Simulation summary

formula & system & theory & remark & Gibbs free energy increase at 25 °C between the two points that define the ωB97M-V barrier [kJ mol⁻¹] \\
\hline
NH$_3$-assisted H$_2$O$_2$ oxidation of the Si-Si bond of the Si model cluster Si(SiH$_3$)$_3$-SiH$_3$ in aqueous solution & stepwise oxidation mechanism, with 3 additional explicit waters, etchant as a preformed complex at 1 M & B3LYP-D4/C-PCM & this method missed its lab check & 80.9 \\
HF$_2$⁻-mediated Si–Ge bond breaking with NH$_4$⁺ participation in the SiGe model compound Si(GeH$_3$)$_2$(OH)-GeH$_3$ in water & 3 additional explicit water molecules, 1 M preassociated etchant, associative pathway & B3LYP-D4/C-PCM & this method missed its lab check; ωB97M-V's barriers for Ge and SiGe are far above those from measured etch rates & 68.5 \\